First-principles data

* ThTi2O6 in C2/m, +2% uniaxial strain along [001]: HSE03 calculated band gap 4.41 eV
* MgZn3S4 in Amm2: DFT (PBE) formation energy -0.96 eV per atom
* Zn<sub>2</sub>NaGe<sub>2</sub> in I4/mmm: DFT (PBEsol) density of states within about 0.2 eV of the Fermi level 0.192 states/eV per atom
* ordered Hf<sub>0.5</sub>Zr<sub>0.5</sub>O<sub>2</sub> in P-4m2, [110] axis strained uniaxially by +3%: DFT (PBEsol) lattice constant a 3.610 Å, lattice constant c 5.137 Å, density 8.281 g/cm³, mean distance to the nearest neighbour 2.076 Å, shortest distance from Zr to its first shell of neighbours 2.082 Å, longest distance from Zr to its first shell of neighbours 2.082 Å
* MoW<sub>2</sub>Si<sub>6</sub> in C2/m: PET-MAD-S 1.6 (machine-learned potential) (remark: without LO-TO splitting) highest zone-center phonon 441 cm⁻¹
* HfZn<sub>2</sub>SiO<sub>6</sub> in R3, external pressure of 4 GPa: GLLB-SC calculated smallest direct gap 6.045 eV
* ZnMgSSe in P3m1, biaxially strained by +3% in the (0001) plane: TASK electron effective mass 0.25 electron masses
* CuAu-ordered InGaSb2 in P-4m2, +0.8% uniaxial strain along [100]: DFT (PBEsol) energy relative to the unstrained cell 0.344 meV/atom, uniaxial stress, positive in tension 0.490 GPa
* SnCdSiGeO<sub>7</sub> in P1, [010] axis strained uniaxially by -1.2%: DFT (PBEsol) energy relative to the unstrained cell 0.725 meV/atom, uniaxial stress, positive in tension -1.443 GPa
* VNi<sub>2</sub>Si in Pmm2: RPBE density of states within about 0.2 eV of the Fermi level 0.748 states/eV per atom, mean Fermi velocity 2.618 10⁵ m/s
* NiCoTiSi<sub>3</sub> in R3m, biaxially strained by +1% in the (0001) plane: revPBE density of states within about 0.2 eV of the Fermi level 0.459 states/eV per atom
* MnPSe3 in R-3, +1.5% shear strain between [11-20] and [1-100]: rev-vdW-DF2 magnetic moment 0.00 μB per atom